First-principles data

Compound, Space group, System, Method, Remark, Result
cuprite cuprous oxide, -, "substitutional Zn impurity at the Cu site, q = +1", DFT-r2SCAN, -, average Bader charge of 2 O atoms 1.9 Å from the defect center -1.12 e; net atomic charge from Bader analysis for one Cu atom 2.9 Å from the center of the defect 0.55 e; average Bader charge of 9 Cu atoms 3.0 Å from the defect center 0.55 e; average Bader charge of 2 Cu atoms 3.1 Å from the defect center 0.56 e; net atomic charge from Bader analysis for one O atom 3.5 Å from the center of the defect -1.10 e
monoclinic ZrO₂(1̄11) hydroxylated to 4.5 bridged OH groups/nm², -, "surface O atom (bonded to H and Zr, and to Si of the adsorbate; 0.5 Å above the adsorbate-free surface's top heavy atom) beside reacted SiH2Cl2 (split into SiH2 (on O) and 2 × Cl (on Zr)), surface coverage 0.75 nm⁻²", r2SCAN on r2SCAN+rVV10 geometries, other products may be lower, "Bader atomic charge q(O) in the electronic ground state -1.43 e; Q_Bader of O (final state, incl. core-hole charge) -0.89 e"
magnesium oxide, "Fm3̄m, cubic", "O monovacancy, charge 0, atom: O with 6 Mg at 2.10 to 2.11 Å, 3.0 Å from the defect", DFT-r2SCAN, leaves out electrons in basins with no nucleus, ground-state q_Bader(O) -1.68 e; shift in the QTAIM atomic charge of O from its value in the defect-free crystal -0.01 e
pristine (0001) facet of α-phase Al₂O₃, -, "surface O atom (bonded to 3 Al, and to Si of the adsorbate; 0.1 Å above the adsorbate-free surface's top heavy atom) beside the adsorbed product of the step SiMe3(NMe2) → SiMe3* + NMe2*, surface coverage 0.73 nm⁻²", r2SCAN on r2SCAN+rVV10 geometries, the product may have lower forms, "Bader atomic charge q(O) in the electronic ground state -1.68 e; Q_Bader of O (final state, incl. core-hole charge) -0.98 e"
monoclinic gallium oxide, -, "substitutional As impurity at the O site, net charge +1, at the O lattice position having 3 Ga atoms 1.84 to 1.94 Å away", DFT-r2SCAN, -, average Bader charge of 2 O atoms 3.1 Å from the defect center -1.29 e; average Bader charge of 3 O atoms 3.2 Å from the defect center -1.29 e; net atomic charge from Bader analysis for one Ga atom 3.3 Å from the center of the defect 1.98 e; net atomic charge from Bader analysis for one O atom 3.9 Å from the center of the defect -1.30 e
InGaZnO4, P2/m, "interstitial H next to interstitial O, Ga and Zn ordered in rows, charge -1, atom: O with 1 H at 0.96 Å, 1 Ga at 1.92 Å, 2 Zn at 1.93 to 1.94 Å and 3 O at 2.35 to 2.40 Å, part of the defect", DFT-r2SCAN, -, ground-state q_Bader(O) -1.26 e
zircon-type hafnium silicate, -, "substitutional P impurity at the Si site, charge +1, atom: O with 1 P at 1.54 Å and 2 Hf at 2.21 to 2.35 Å, 1.5 Å from the defect", DFT-r2SCAN, -, ground-state q_Bader(O) -1.48 e; shift in the QTAIM atomic charge of O from its value in the defect-free crystal 0.00 e
monoclinic HfO2, P21/c, "Si on Hf's site next to a vacancy of O, charge -2, on the O site with 3 Hf at 2.04 to 2.14 Å", DFT-r2SCAN, -, net atomic charge from Bader analysis for one O atom 2.0 Å from the center of the defect -1.47 e; net atomic charge from Bader analysis for one O atom 2.2 Å from the center of the defect -1.47 e; net atomic charge from Bader analysis for one Hf atom 2.4 Å from the center of the defect 2.34 e; net atomic charge from Bader analysis for one Hf atom 2.6 Å from the center of the defect 2.42 e; average Bader charge of 3 O atoms 2.9 Å from the defect center -1.29 e; average Bader charge of 2 O atoms 3.0 Å from the defect center -1.34 e
"bare CoSi2(111), ending in a Si-Co-Si trilayer", -, "O atom (bonded to O, and to Si of the surface; one of 2 alike) of intact adsorbed O2, coverage 0.91 per nm²", r2SCAN on r2SCAN+rVV10 geometries, "at best metastable, as a reacted form is lower; a bond of the surface opens", "Bader atomic charge q(O) in the electronic ground state -0.81 e; Q_Bader of O (final state, incl. core-hole charge) -0.57 e; core-hole-induced increase in the adsorbate's Bader electron count (overestimates CT) 0.75; max–min spread in initial-state O 1s chemical shifts among like atoms 0.11 eV"
low quartz (silica), -, "substitutional F impurity at the O site paired with an O monovacancy, q = +1", DFT-r2SCAN, -, net atomic charge from Bader analysis for one O atom 3.8 Å from the center of the defect -1.60 e; net atomic charge from Bader analysis for one O atom 4.1 Å from the center of the defect -1.61 e; net atomic charge from Bader analysis for one O atom 4.3 Å from the center of the defect -1.62 e
zincite (zinc oxide), -, "substitutional Na impurity at the Zn site paired with an O monovacancy, charge -1, atom: O with 3 Zn at 1.92 to 1.93 Å and 1 Na at 2.17 Å, 2.2 Å from the defect", DFT-r2SCAN, the vacancy's electrons may be shared out unevenly, ground-state q_Bader(O) -1.30 e; shift in the QTAIM atomic charge of O from its value in the defect-free crystal -0.03 e
TiSi2, Cmcm, "O trapped at a vacancy of Ti, O next to 3 Si", DFT-r2SCAN, -, O Bader charge -1.75 e; Bader atomic volume of oxygen 11.4 Å³
clean Si(100)-p(2×2) with buckled dimers, -, "O atom (bonded to C, and to Si of the surface) of intact adsorbed acetone, surface coverage 0.85 nm⁻²", r2SCAN on r2SCAN+rVV10 geometries, -, "Bader atomic charge q(O) in the electronic ground state -1.33 e; Q_Bader of O (final state, incl. core-hole charge) -0.79 e; core-hole-induced increase in the adsorbate's Bader electron count (overestimates CT) 0.34"
bare Mo(110), -, "O atom (bonded to 3 Mo of the surface) of the adsorbed product of the step OMe* → O* + CH3* (earlier: OMe is adsorbed alone), coverage 0.89 per nm²", r2SCAN on r2SCAN+rVV10 geometries, the product may have lower forms, "Bader atomic charge q(O) in the electronic ground state -1.12 e; Q_Bader of O (final state, incl. core-hole charge) -0.77 e; core-hole-induced increase in the adsorbate's Bader electron count (overestimates CT) 0.66"
rutile tin dioxide, -, "O monovacancy paired with a Sn monovacancy, q = -2", DFT-r2SCAN, -, net atomic charge from Bader analysis for one O atom 2.2 Å from the center of the defect -1.19 e; average Bader charge of 2 O atoms 2.3 Å from the defect center -1.19 e; net atomic charge from Bader analysis for one O atom 2.6 Å from the center of the defect -1.24 e; net atomic charge from Bader analysis for one Sn atom 2.6 Å from the center of the defect 2.45 e; net atomic charge from Bader analysis for one Sn atom 3.0 Å from the center of the defect 2.47 e; average Bader charge of 2 O atoms 3.1 Å from the defect center -1.27 e
cubic yttrium oxide, -, "substitutional Hf impurity at the Y site, net charge +1, at the Y lattice position having 6 O atoms 2.25 to 2.33 Å away", DFT-r2SCAN, -, average Bader charge of 4 O atoms 2.1 Å from the defect center -1.43 e; average Bader charge of 2 O atoms 2.2 Å from the defect center -1.44 e; average Bader charge of 6 Y atoms 3.5 Å from the defect center 2.20 e; average Bader charge of 2 O atoms 4.0 Å from the defect center -1.47 e; net atomic charge from Bader analysis for one Y atom 4.0 Å from the center of the defect 2.21 e